LAK + Boltzmann transport run on Al-terminated CsCl-type NiAl(111) with one adsorbed H atom per cell, 128 Å² surface cell (remark: the same calculation in r2SCAN missed its lab check on pure metals) finished: diffuseness 1 - p of electron scattering (share of drift momentum lost, 0 if specular) = 0.761, added resistivity times thickness per surface of a thick film = 12.07 μΩ cm nm, diffuse-scattering cross-section per defect = -2.2 Å², rise in resistivity times thickness over the clean surface's, scaled to one defect per nm² = -0.34 μΩ cm nm
optB88-vdW//rev-vdW-DF2 run on the reaction Ir(MeCp)(chd)* → Ir(MeCp)* + chd* on Ir(211), chd: 1,3-cyclohexadiene (remark: the same calculation in rev-vdW-DF2 missed its lab check; DFT didn't follow the whole path; an earlier saddle may be higher) finished: activation barrier from the adsorbed reactant = 0.53 eV, energy of the transition state relative to the gas-phase reactant = -4.24 eV
r2SCAN run on V_O near the Al2O3/4H-SiC(0001) interface, interface 2, 4H-SiC (000-1) (C face)/amorphous Al2O3, d = 1.8 Å into the Al2O3, site bonded to 3 Al atoms (remark: one site in one model; the glass itself may hold the carrier; includes a wider rearrangement of the stack; not converged with the cell's size; a lower structure may be missing; the same calculation in HSE06 missed its lab check) finished: transition level above valence band of 4H-SiC (+2/+1) = 0.36 eV
rev-vdW-DF2//r2SCAN+rVV10 run on silicon (100)-(2×1) with a single hydrogen on each dimer atom, etch step (*Si)2(*SiH)GeH + H2O2(g) → (*Si)(*SiH)GeH(OH) + *Si(OH) (H2O2 breaking the Ge-Si back bond; Ge in place of the reacting Si atom), surface area of 1.18 nm² per cell (remark: not checked against measurements) finished: adsorption energy before reaction (negative if bound) = -0.27 eV, reaction energy (from the separated reactants to the product) = -3.28 eV
DD-RSH-CAM run on 2H-aluminum nitride, Er incorporated on the Al sublattice (Er_Al) finished: highest stable charge = 1 e, lowest stable charge = 0.00 e
PBEsol run on Ta2Be17 [R-3m], r2SCAN structure finished: mean Fermi velocity = 6.00 ×10⁵ m/s
transition-state theory on ωB97M-V//r2SCAN+rVV10 run on amorphous SiO2 surface bearing 4.1 OH groups per nm², tricarbonyl(trimethylenemethane)ruthenium adsorbed on a full inhibitor layer of HCOOH (bound by HCOOH + OH* → CHO2* + H2O; 4.1 per nm²), less one molecule per cell,, A = 1.45 nm² per cell (remark: not checked against measurements; one patch of a glass that a learned potential made; the slab has a lower form; with estimated vibrations) finished: Arrhenius activation energy of molecular desorption (250 °C) = 0.52 eV, log10 of the rate constant of molecular desorption in s⁻¹ (150 °C) = 11.3, log10 of the rate constant of molecular desorption in s⁻¹ (250 °C) = 12.5
harmonic transition-state theory on r2SCAN+rVV10//rev-vdW-DF2 run on splitting of CCHCHC(C)CCHO* into co-products CCHCHC(C)C* and HCO* on the (0001) face of ruthenium (remark: the same calculation in rev-vdW-DF2 missed its lab check on barriers) finished: log10 of the forward rate constant in s⁻¹ (200 °C) = 4.9, log10 of the forward rate constant in s⁻¹ (300 °C) = 6.3, log10 of the forward rate constant in s⁻¹ (400 °C) = 7.2, log10 of the backward rate constant in s⁻¹ (300 °C, per site at unit coverages) = 6.5
ωB97M-V//ωB97X-D3(BJ) run on the gas-phase dissociative ionization e⁻ + GaHF2 → GaF2 + H⁺ + 2 e⁻ (remark: not checked against measurements) finished: thermochemical threshold energy at 0 K = 16.83 eV
LAK on r2SCAN geometries run on a-InGaZnO (In:Ga:Zn = 1:3:6), Ga atom (neighbours O at 1.79, 1.86, 1.88 and 1.88 Å; nearest metal Zn at 2.83 Å; 2.54 Å from the defect) at interstitial H (charge 0; as H on metal; nearest metals Ga at 1.8 Å, Ga at 2.5 Å, Zn at 2.7 Å, Zn at 3.1 Å and Zn at 3.3 Å) (remark: a learned potential made the glass; the isotropic part lacks core polarization; this form is never the stable one in HSE06) finished: isotropic ⁶⁹Ga hyperfine coupling = -41.2 MHz, principal ⁶⁹Ga hyperfine value (smallest in size) = -39.9 MHz, principal ⁶⁹Ga hyperfine value (middle in size) = -41.3 MHz, principal ⁶⁹Ga hyperfine value (largest in size) = -42.5 MHz
r2SCAN+rVV10//rev-vdW-DF2 run on AlCpI adsorbed on Al-terminated Al3Ta(110) (remark: the same calculation in rev-vdW-DF2 missed its lab check) finished: formation energy (against Al(s), CH4(g), HI(g) and H2(g)) = 3.99 eV
optB88-vdW//rev-vdW-DF2 run on Si-terminated IrSi(011) slab (axes b < a < c) carrying adsorbed SiH4 (remark: the same calculation in rev-vdW-DF2 missed its lab check; some starts fell apart, so it may be short-lived) finished: adsorption energy (negative if bound) = -0.28 eV